SrAl₂TiO₆ (010) surface (C2/c, No. 15), film thickness 11.0 Å by HSE -> calculated smallest direct gap 4.072 eV